Calculated properties

| crystal | symmetry | system | theory | ⁶⁹Ga quadrupolar coupling constant C_Q [MHz] | spin-up minus spin-down electron count in the atom's Voronoi cell [electrons] |
|---|---|---|---|---|---|
| wurtzite GaN | P63mc, No. 186 | Pt-for-Ga substitution, charge +2, spin 1/2, about Cs symmetry, nucleus: Ga with 4 N at 1.93 to 2.02 Å, 3.27 Å from the atom with the most spin, mean of 2 alike | r2SCAN on HSE06 geometries | 23.0 | 0.005 |